alpha-gallium mononitride, phosphorus on the nitrogen site adjacent to interstitial hydrogen, charge 0, spin 1/2, about Cs symmetry, nucleus: Ga with 3 N at 1.92 to 1.94 Å, 1 H at 2.09 Å and 1 P at 2.24 Å, 2.09 Å from the atom with the most spin by PBEsol on HSE06 geometries (remark: this charge is never the stable one; the isotropic part lacks core polarization) → ⁶⁹Ga isotropic hyperfine coupling 137 MHz, ⁶⁹Ga anisotropic hyperfine parameter b (A∥ = a + 2b) 10.2 MHz